According to DFT-r2SCAN, cleavage through a sheet of Ag on Rh sites in the (111) plane of Rh [Fm-3m] (4.0 Ag per nm² or 1 per 4 primitive cells of the plane, neutral cell, cut between atomic planes 2.19 Å apart) (remark: r2SCAN probably overstates the clean faces' magnetism) has a rigid decohesion energy at an opening of 0.25 Å of 0.387 J m-2, a rigid decohesion energy at an opening of 0.45 Å of 0.959 J m-2, a rigid decohesion energy at an opening of 0.65 Å of 1.546 J m-2, a rigid decohesion energy at an opening of 0.9 Å of 2.194 J m-2, a rigid decohesion energy at an opening of 1.4 Å of 3.102 J m-2 and a rigid decohesion energy at an opening of 2.2 Å of 3.754 J m-2.

According to DFT-PBEsol, (110) cleavage through a layer of interstitial H in Fe [Im3̄m, cubic] (H areal density 4.55 nm⁻², i.e. 1 per 4 in-plane primitive cells, uncharged cell, interlayer spacing 1.97 Å at the cut) has a rigid decohesion energy at an opening of 0.25 Å of 0.444 J m-2, a rigid decohesion energy at an opening of 0.45 Å of 1.148 J m-2, a rigid decohesion energy at an opening of 0.53 Å of 1.457 J m-2, a rigid decohesion energy at an opening of 0.65 Å of 1.920 J m-2, a rigid decohesion energy at an opening of 0.9 Å of 2.805 J m-2 and a rigid decohesion energy at an opening of 1.4 Å of 4.044 J m-2.

At the DFT-r2SCAN level, (100) cleavage through a layer of substitutional Ca on Mo sites in Mo [Im3̄m, cubic] (Ca areal density 2.52 nm⁻², i.e. 1 per 4 in-plane primitive cells, uncharged cell, interlayer spacing 1.58 Å at the cut) (remark: r2SCAN probably overstates the clean faces' magnetism) shows a rigid decohesion energy at an opening of 0.25 Å of 0.399 J m-2, a rigid decohesion energy at an opening of 0.45 Å of 1.001 J m-2, a rigid decohesion energy at an opening of 0.65 Å of 1.686 J m-2, a rigid decohesion energy at an opening of 0.9 Å of 2.527 J m-2, a rigid decohesion energy at an opening of 1.4 Å of 3.857 J m-2 and a rigid decohesion energy at an opening of 2.2 Å of 5.088 J m-2.

According to DFT-r2SCAN, (111) cleavage through a layer of substitutional Sn on Ir sites in Ir [Fm3̄m, cubic] (Sn areal density 3.91 nm⁻², i.e. 1 per 4 in-plane primitive cells, uncharged cell, interlayer spacing 2.22 Å at the cut) has a rigid decohesion energy at an opening of 0.25 Å of 0.477 J m-2, a rigid decohesion energy at an opening of 0.45 Å of 1.166 J m-2, a rigid decohesion energy at an opening of 0.65 Å of 1.856 J m-2, a rigid decohesion energy at an opening of 0.9 Å of 2.579 J m-2, a rigid decohesion energy at an opening of 1.4 Å of 3.509 J m-2 and a rigid decohesion energy at an opening of 2.2 Å of 4.104 J m-2.